DFT results

pair of neutral Co and Ba atoms in vacuum, pair energy minus the sum of the isolated-atom energies, lowest state found by scalar-relativistic r²SCAN (remark: not checked against measurements) => energy relative to the separated atoms at R = 0.3 Å 9135.0 eV, energy relative to the separated atoms at R = 0.35 Å 6132.4 eV, energy relative to the separated atoms at R = 0.4 Å 4299.9 eV, energy relative to the separated atoms at R = 0.45 Å 3042.4 eV, energy relative to the separated atoms at R = 0.5 Å 2166.3 eV, energy relative to the separated atoms at R = 0.6 Å 1174.0 eV